| Formula | System | Method | Remark | ε(+2/+1) − E_VBM, 4H-SiC [eV] | Energy of the 4H-SiC CBM above the +2/+1 transition level [eV] | (+2/+1) charge transition level above the a-SiO2 VBM [eV] | (+2/+1) charge transition level below the CBM of amorphous SiO2 [eV] |
|---|---|---|---|---|---|---|---|
| C interstitial near SiO2 on polar-face 4H-SiC | 2.1 Å into the amorphous SiO2 from interface 1, the Si face, (0001), of 4H-SiC against SiO2, bonded to 1 O at charge +2, bonded to 1 H + 1 O + 1 Si at charge -1 | HSE06 | one site in one model; a metastable level; its rebonding leaves an atom further out short of a bond; the defect moves or rebonds away from this site; its depth differs with its charge; this method missed its lab check | 1.53 | 1.60 | 3.80 | 3.67 |